1. Al$_{2}$MnSi (space group #194): r2SCAN, from the Fermi surface ⟨ħω_p⟩ 3.08 eV
2. Cu$_{4}$Y$_{3}$Si$_{4}$ (space group #71): r2SCAN, from the Fermi surface ⟨ħω_p⟩ 3.14 eV